Computed values

Calculations on an In atom (in C2H6In; bonded to 2 C, and to 2 O of the surface) of the adsorbed product of the step O-H* + InMe3 → O-InMe2* + CH4 on hydroxylated (1̄11) surface of monoclinic HfO₂ (2.3 terminal OH/nm², 2.3 bridging OH/nm², 2.3 H₂O/nm²) (at a coverage of 0.76/nm²) with HSE06 ΔSCF on r²SCAN+rVV10 geometries (remark: its lab check passed, but had no case like this; its calibration, in a metal, may not carry over; the product may have lower forms) yield a BE(In 3d5/2) relative to E_vac of the surface prior to adsorption (single-line experimental calibration) of 449.48 eV.
Calculations on a surface In atom (bonded to 5 O, and to O of the adsorbate; 1.2 Å below the adsorbate-free surface's top heavy atom; In-O 2.10 to 2.34 Å, In-adsorbate O 2.33 Å) beside intact adsorbed HCOOH on hydroxylated bixbyite In2O3(111), with 3.4 bridging OH per nm² (coverage 0.56 per nm²) with PBEsol ΔSCF on r²SCAN+rVV10 geometries (remark: its calibration, in a metal, may not carry over; at best metastable, as a reacted form is lower) yield a BE(In 3d5/2) relative to E_vac of the surface prior to adsorption (single-line experimental calibration) of 448.35 eV.
With HSE06 ΔSCF on r²SCAN+rVV10 geometries, we obtain for a surface In atom (bonded to 3 P, and to Si of the adsorbate; 0.2 Å below the adsorbate-free surface's top heavy atom) beside the adsorbed product of the step Si2Cl6 → SiCl3* + SiCl3* (SiCl3 = trichlorosilyl) on bare InP (110) substrate (at a coverage of 0.68/nm²) (remark: its lab check passed, but had no case like this; its calibration, in a metal, may not carry over; the product may have lower forms) a BE(In 3d5/2) relative to E_vac of the surface prior to adsorption (single-line experimental calibration) of 449.28 eV.